DFT results

Within GGA-PBEsol, purple plague (AuAl2) (-1.5% axial strain in the [001] direction) is found to have an electronic DOS in a window of about ±0.2 eV centered on the Fermi energy of 0.302 states/eV per atom, an average v_F of 10.77 10⁵ m/s, an energy relative to the unstrained structure of 0.997 meV atom⁻¹ and a σ_uniaxial (tensile > 0) of -1.173 GPa.
Ta3W2C5 in #12 was studied in WC, where its electronic DOS in a window of about ±0.2 eV centered on the Fermi energy equals 0.361 states/eV per atom.
Mg2FeB6 in #12 was studied in r2SCAN meta-GGA, where its electronic DOS in a window of about ±0.2 eV centered on the Fermi energy equals 0.277 states/eV per atom, its spin polarization near the Fermi level equals -11.06 % and its largest local magnetic moment (spin contribution) equals 2.792 Bohr magnetons.
Within DFT-LDA, ZrIr4Zn in #216 (at 6 gigapascals) is found to have an electronic DOS in a window of about ±0.2 eV centered on the Fermi energy of 0.770 states/eV per atom.
Fe2Pt3Ni3 in #99 (-1% (001) biaxial strain) was studied in GGA-PBEsol, where its electronic DOS in a window of about ±0.2 eV centered on the Fermi energy equals 0.907 states/eV per atom, its spin polarization near the Fermi level equals -56.78 %, its largest local magnetic moment (spin contribution) equals 3.011 Bohr magnetons, its energy relative to the unstrained structure equals 2.478 meV atom⁻¹ and its mean in-plane normal stress in the tension-positive convention equals -3.155 GPa.
LaNiInGa in #65 was studied in vdW-DF, where its electronic DOS in a window of about ±0.2 eV centered on the Fermi energy equals 0.792 states/eV per atom.
ZnAl in R-3m (+3% biaxial strain in the (0001) plane) was studied in WC, where its electronic DOS in a window of about ±0.2 eV centered on the Fermi energy equals 0.323 states/eV per atom and its average v_F equals 13.95 10⁵ m/s.
eta-AuSn4 in #68 was studied in GGA-PBE (remark: doubtful), where its electronic DOS in a window of about ±0.2 eV centered on the Fermi energy equals 0.478 states/eV per atom.